Simulation summary

[transition-state theory on rev-vdW-DF2//r2SCAN+rVV10] methylated a-SiO2 representing SiOCH, with surface densities of 2.8 nm⁻² for Si-CH3 and 1.4 nm⁻² for OH, reaction O-H* + Ru(EtCp)2 → O-Ru(EtCp)* + EtCpH (Ru(EtCp)2 = bis(ethylcyclopentadienyl)ruthenium) at a full inhibitor layer of (tert-butyl)(dimethylamino)dimethylsilane (bound by SiMe2(tBu)(NMe2) + H* → SiC6H15* + C2H7N; 0.7 per nm²), 10 Pa gas pressure, 1.45 nm² cell (remark: not checked against measurements; one patch of a glass that a learned potential made; the slab may have a lower form; with estimated vibrations): activation energy for reaction out of the adsorbed state from the Arrhenius equation at 250 °C = 2.46 eV, log10 of the forward rate constant from the adsorbed state (s⁻¹) at 250 °C = -10.5, log10 of the backward rate constant (s⁻¹) at 250 °C = 7.3, Arrhenius activation energy for desorption of the gaseous product at 250 °C = 1.32 eV, decadic logarithm of the rate constant for release of the gaseous product from the surface in s⁻¹ at 250 °C = 6.5, log10 of the probability of reaction per gas-surface collision at 250 °C = -23.5
[transition-state theory on r2SCAN+rVV10] bare W(110) surface, reaction HfCp2Me2 → Hf(C5H5)2Me* + Me* (HfCp2Me2 = bis(cyclopentadienyl)dimethylhafnium) at a full inhibitor layer of trimethoxy(propyl)silane (bound by Si(nPr)(OMe)3 → SiC5H13O2* + CH2O* + ½ H2; 2.0 per nm²), less one molecule per cell,, 10 Pa gas pressure, 1.48 nm² cell (remark: not checked against measurements; from a constrained structure, not a true saddle; the reference layer relaxed to a lower form; the true top may be higher; with estimated vibrations): activation energy for reaction out of the adsorbed state from the Arrhenius equation at 250 °C = 1.57 eV, log10 A (s⁻¹), reaction from the adsorbed state, 250 °C = 13.1, log10 of the forward rate constant from the adsorbed state (s⁻¹) at 250 °C = -2.0, log10 of the backward rate constant (s⁻¹) at 250 °C = 4.5, base-10 logarithm of the per-site forward rate in s⁻¹ at 250 °C, assuming no reverse reaction = -2.0
[transition-state theory on HSE06-D3(BJ)//r2SCAN+rVV10] NH2/NH-terminated amorphous Si3N4 (4.3 NH2/nm², 4.3 NH/nm²), reaction N-H* + SiH2(NEt2)2 → N-SiH2(NEt2)* + HNEt2 (SiH2(NEt2)2 = bis(diethylamino)silane), 10 Pa gas pressure, 2.33 nm² cell (remark: r2SCAN+rVV10 missed its lab check on sticking probabilities; its edge-sharing tetrahedra may be unusually reactive; one patch of a glass that a learned potential made; the slab has a lower form): activation energy for reaction out of the adsorbed state from the Arrhenius equation at 250 °C = 1.25 eV, log10 of the forward rate constant from the adsorbed state (s⁻¹) at 250 °C = -0.6, log10 of the backward rate constant (s⁻¹) at 250 °C = -2.9, log10 of the probability of reaction per gas-surface collision at 250 °C = -10.8
[transition-state theory on HSE06-D3(BJ)//r2SCAN+rVV10] a-Al2O3 (7.2 OH/nm²), reaction O-H* + GeCl4 → O-GeCl3* + HCl, 10 Pa gas pressure, 1.11 nm² cell (remark: r2SCAN+rVV10 missed its lab check on sticking probabilities; includes a surface proton's move; one patch of a glass that a learned potential made; the slab has a lower form): activation energy for reaction out of the adsorbed state from the Arrhenius equation at 250 °C = 0.28 eV, log10 of the forward rate constant from the adsorbed state (s⁻¹) at 250 °C = 9.8
[transition-state theory on rev-vdW-DF2//r2SCAN+rVV10] bare Ru(0001) surface, reaction Hf(NMe2)4 → C8H23HfN4* + H* (by C-H scission; Hf(NMe2)4 = tetrakis(dimethylamido)hafnium) at a full inhibitor layer of butanethiol (bound by BuSH → C4H9S* + ½ H2; 5.7 per nm²), 10 Pa gas pressure, 1.57 nm² cell (remark: not checked against measurements; a surface atom is drawn up, over an unknown barrier; from a constrained structure, not a true saddle; with estimated vibrations): activation energy for reaction out of the adsorbed state from the Arrhenius equation at 250 °C = 5.07 eV, log10 of the forward rate constant from the adsorbed state (s⁻¹) at 250 °C = -40.2, log10 of the probability of reaction per gas-surface collision at 250 °C = -55.7